{"compound": "ZrRuPdAl", "space_group": "F4̄3m, No. 216", "method": "r2SCAN", "average volume per atom [Å³/atom]": 15.9}
{"compound": "RaUSi2O8", "space_group": "Cmcm", "method": "r2SCAN", "average volume per atom [Å³/atom]": 15.2}